At the DFT (PBE) level, neutral V$_{\mathrm{Si}}$ in Sn$_3$SiC$_4$ (P-43m, No. 215) (32-atom cell, chemical potentials of the pure elements) (remark: doubtful: it includes the strain energy of another functional's geometry) shows a defect formation energy of 8.06 eV.

At the revPBE level, a neutral Li interstitial in ZnSb2O4 (P42/mbc) (28-atom cell, from the pure elements) (remark: doubtful: it includes the strain energy of another functional's geometry) shows a defect formation energy of 0.05 eV.

According to vdW-DF2, neutral Nb$_{\mathrm{Te}}$ (next to 3 Nb) in WNbSe$_2$Te$_2$ (P3m1, No. 156) (24-atom cell, chemical potentials of the pure elements) (remark: doubtful: it includes the strain energy of another functional's geometry) has a defect formation energy of 1.10 eV.

At the DFT (PBE) level, a neutral Ir vacancy in RuIr (P-6m2) (36-atom cell, Ru-rich) (remark: doubtful: it includes the strain energy of another functional's geometry) shows a defect formation energy of 1.50 eV.

At the PET-OMat-S (machine-learned potential) level, neutral V$_{\mathrm{Hf}}$ in hafnium cobalt nickel silicide (HfCoNiSi$_2$) (I-4m2, No. 119) (25-atom cell, chemical potentials of the pure elements) shows a defect formation energy of 3.64 eV.

At the PET-OMat-S (machine-learned potential) level, a neutral Rh vacancy in RhPt (R-3m) (32-atom cell, Rh-rich) shows a defect formation energy of 1.15 eV.

According to DFT (PBEsol), a neutral As vacancy (site 3 of 3) in In2PAs (Pmm2) (24-atom cell, from the pure elements) (remark: doubtful: it includes the strain energy of another functional's geometry) has a defect formation energy of 2.56 eV.

According to r2SCAN meta-GGA, neutral V$_{\mathrm{O}}$ (site 4 of 5) in B-type scandium oxide (supercell of 30 atoms, under oxygen-rich conditions) (remark: doubtful: it includes the strain energy of another functional's geometry) has a defect formation energy of 6.59 eV.